Crystal; Symmetry; System; Theory; Surface formation energy [J m⁻²]
BeZnSn2As4; I-4; (102) surface; r²SCAN+rVV10; 0.92